Computed values

We ran DFT (r2SCAN) on IrRhZnGa (space group No. 216) and found that its lowest zone-center optical phonon frequency (negative if imaginary) is 162.6 cm⁻¹. We ran DFT (PBEsol) on TlGeBiI6 (space group No. 149) and found that its lowest zone-center optical phonon frequency (negative if imaginary) is 12.92 cm⁻¹, its direction-averaged optical dielectric constant is 6.812 and its static refractive index n(0) averaged over directions is 2.610. When AgPS (space group Pnma) is calculated with PET-OMat-S (machine-learned potential), the lowest zone-center optical phonon frequency (negative if imaginary) is 20.99 cm⁻¹. We ran PET-MAD-S 1.6+D3(BJ) (machine-learned potential) on C7H9N (space group C2/c) and found that its lowest zone-center optical phonon frequency (negative if imaginary) is 31.58 cm⁻¹. We ran PET-OMat-S (machine-learned potential) on Hf2TiNiSi4 (space group No. 25) and found that its lowest zone-center optical phonon frequency (negative if imaginary) is 40.01 cm⁻¹. We ran DFT (PBEsol) on HfZrO2Se2 (space group No. 25) (at a pressure of 2.5 GPa) and found that its lowest zone-center optical phonon frequency (negative if imaginary) is 31.99 cm⁻¹. When SrNiYTaO6 (space group No. 216) is calculated with DFT (PBEsol), the lowest zone-center optical phonon frequency (negative if imaginary) is -283.0 cm⁻¹. We ran PET-OMat-S (machine-learned potential) on Ge3Si4C3 (space group R3m) and found that its lowest zone-center optical phonon frequency (negative if imaginary) is 64.43 cm⁻¹.